Zn2SnO4 (P4122) with 25% Mo substitution for Sn (3.1×10²¹ cm⁻³), periodic array of neutral dopants, at the undoped r2SCAN lattice, no spin-orbit coupling by HSE06 on r2SCAN geometries (remark: not checked against measurements) => supercell magnetic moment per dopant atom 2 μ_B, Mo magnetic moment 1.71 μ_B, local magnetic moment on the neighbors of Mo 0.07 μ_B
4H-silicon carbide, P(Si)–Sc(Si) center, 4H polytype, charge 0, on the Si site with 4 C at 1.88 to 1.89 Å, atom: C with 1 P at 1.75 Å, 2 Si at 1.86 to 1.87 Å and 1 Sc at 2.14 Å, 1.7 Å from the defect by PBEsol ΔSCF on r2SCAN geometries (remark: such values missed their lab check) => carbon 1s core-electron binding energy minus its value at the same site in the defect-free lattice -0.23 eV, C 1s core-level shift with respect to the site-averaged pristine bulk value -0.25 eV
hydroxylated monoclinic-phase HfO2(001) at 7.6 bridging OH per nm², reaction O-H* + BCl3 → O-BCl2* + HCl (first ligand exchange), 1.06 nm² cell by r2SCAN+rVV10 => length of the new boron–oxygen bond in the reaction product 1.47 angstrom
SnS-type SnSiSeTe monolayer with an upper Si–Se sublayer and a lower Sn–Te sublayer, relaxed from a polar start by DFT-PBEsol (remark: not checked against measurements; another form is lower than the polar one) => lattice parameter in the armchair direction 4.629 angstrom, lattice period along the zigzag axis 4.072 angstrom, vertical centre-to-centre distance between the highest and lowest atoms 2.72 angstrom, armchair-axis polar displacement δ of the metal atoms 0.444 angstrom, electrostatic potential difference (top vacuum minus bottom vacuum) -0.657 V